{"compound": "α-cristobalite SiO2(101) surface with 4.9 single silanol groups per nm²", "system": "band of the O-H stretch of hydrogen-bonded OH bonded to Si (the 2nd highest in wavenumber of 3 such; one mode per cell) at the reacting site after the step O-SiMe3* + Sn(NMe2)4 → O-Sn(NMe2)3* + SiMe3(NMe2) (earlier: SiMe3(NMe2) binds at O-H and loses NMe2 as HNMe2), cell area 1.6 nm²", "method": "r²SCAN+rVV10", "remark": "such values missed their lab check in r2SCAN+rVV10; the product may have lower forms; rough for a hydrogen-bonded group", "ν_anh (Morse estimate) [cm^-1]": 2924}
{"compound": "β-Si3N4(0001) with NH2 and NH coverages of 6.0 and 6.0 nm⁻²", "system": "band of the symmetric N-H stretch of weakly hydrogen-bonded NH2 bonded to Si (2 modes per cell) at the reacting site after the step N-MoF5* + NH3 → N-MoF4(NH2)* + HF (earlier: MoF6 binds at N-H and loses F as HF; one surface proton had also moved), cell area 1.5 nm²", "method": "r²SCAN+rVV10", "remark": "such values missed their lab check in r2SCAN+rVV10; the product may have lower forms; rough for a hydrogen-bonded group", "ν_anh (Morse estimate) [cm^-1]": 3343}
{"compound": "amorphous InGaZnO4 surface model (OH coverage = 6.9 nm⁻²)", "system": "band of the O-H stretch of hydrogen-bonded OH bonded to Ga and In (one mode per cell) at the reacting site after the step O-ZrCl3* + H2O → O-ZrCl2(OH)* + HCl (earlier: ZrCl4 binds at O-H and loses Cl as HCl), cell area 1.2 nm²", "method": "r²SCAN+rVV10", "remark": "such values missed their lab check in r2SCAN+rVV10; one small patch, and a learned potential made the glass; other bonds also changed, which the equation doesn't show; the product may have lower forms; rough for a hydrogen-bonded group", "ν_anh (Morse estimate) [cm^-1]": 3033}